Computed values

Task: estimate the r²SCAN+rVV10 result for P-6m2 TaN(10-10) on C2/c SrAl4O7(100) (remark: this method failed a lab check: work of separation).
Answer: ideal work of separation 0.77 J m⁻²

Task: estimate the r²SCAN+rVV10 result for R3̄m LaCuO₂(011̄2)/Pmn2₁ Cu₂ZnSiS₄(010).
Answer: ideal work of separation 0.90 J m⁻², shortest nearest-neighbour distance across the interface 2.03 angstrom and interface dipole potential step ΔV -1.17 eV

Q: What does r²SCAN+rVV10 with HSE06 band edges give for a film of Re(0001) on SnO₂(100) (remark: the interface didn't stay intact)?
A: The electron Schottky barrier is -0.66 eV.

Task: estimate the r²SCAN+rVV10 result for P213 CoSi(110) on F-43m BP(110) (remark: this method failed a lab check: work of separation).
Answer: ideal work of separation 2.43 J m⁻²

Q: What does r²SCAN with HSE06 band edges give for TaSi₂/Si(100), with Pt segregation (remark: this method failed its lab check)?
A: The electron Schottky barrier is 0.60 eV and the hole Schottky barrier is 0.52 eV.

Q: What does dielectric-dependent PBE0 give for Al₂O₃ deposited on Ga₂AsP (remark: a learned potential made the glass; this method failed its lab check)?
A: The computed insulator bandgap Eg is 7.250 eV.

Task: estimate the r²SCAN+rVV10 result for Fm3̄m SrF₂(110)/P6₃/mmc Ti(101̄1) (remark: this method missed its lab check).
Answer: out-of-plane static dielectric constant of the film 6.42

Task: estimate the DFT-r2SCAN result for Hf₀.₇Ta₀.₃O₂.₁₅ deposited on GaN (remark: a learned potential made the glass).
Answer: dielectric film density 8.324 g/cm^3 and insulator ε∞ 4.123